Calculated properties

We ran r²SCAN+U on CoRb$_{3}$F$_{6}$ (C2/m) and found that its mean Bader basin volume (Rb) is 25.9 Å³, its mean Bader basin volume (Co) is 7.2 Å³ and its mean Bader basin volume (F) is 16.2 Å³.
When Cr2IrB2 (Cmcm) is calculated with r2SCAN meta-GGA, the mean Bader basin volume (Cr) is 8.8 Å³, the mean Bader basin volume (Ir) is 17.0 Å³ and the mean Bader basin volume (B) is 7.5 Å³.
When Pt$_{2}$As (P6$_{3}$/mmc) is calculated with r2SCAN meta-GGA, the mean Bader basin volume (Pt) is 18.4 Å³ and the mean Bader basin volume (As) is 14.4 Å³.
We ran r2SCAN meta-GGA on Zn$_{2}$Rh$_{2}$Mo (Cmmm) and found that its mean Bader basin volume (Mo) is 13.1 Å³, its mean Bader basin volume (Rh) is 15.9 Å³ and its mean Bader basin volume (Zn) is 13.9 Å³.
When mariinskite (Cr$_{2}$BeO$_{4}$) is calculated with r²SCAN+U, the mean Bader basin volume (Be) is 1.4 Å³, the mean Bader basin volume (Cr) is 7.7 Å³ and the mean Bader basin volume (O) is 11.7 Å³.
When SnHgAg$_{2}$Se$_{2}$S$_{2}$ (C2) is calculated with r²SCAN+rVV10, the mean Bader basin volume (Ag) is 22.6 Å³, the mean Bader basin volume (Hg) is 25.9 Å³, the mean Bader basin volume (Sn) is 20.2 Å³, the mean Bader basin volume (Se) is 30.7 Å³ and the mean Bader basin volume (S) is 26.6 Å³.
We ran r2SCAN meta-GGA on Rh$_{8}$LaCa$_{3}$ (R3m) and found that its mean Bader basin volume (Ca) is 12.6 Å³, its mean Bader basin volume (La) is 19.8 Å³ and its mean Bader basin volume (Rh) is 19.7 Å³.
When Al$_{7}$Au$_{3}$Lu (R$\bar{3}$c) is calculated with r2SCAN meta-GGA, the mean Bader basin volume (Lu) is 15.5 Å³, the mean Bader basin volume (Au) is 36.3 Å³ and the mean Bader basin volume (Al) is 9.9 Å³.